Simulation summary

With harmonic transition-state theory on rev-vdW-DF2, we obtain for the reaction HCOOH* → HCOO* + H* on Mo(110) precovered with 10.7 F per nm² (1.12 nm² cell) (remark: this method missed its lab check on clean surfaces' barriers; the layer has a lower arrangement that the search missed; the barrier may be too high, as the path starts above the reactants' lowest state; any barrier to entering the layer is left out) a log10 of the reaction probability per collision from the gas (300 °C, if the layer doesn't block it) of 0.0.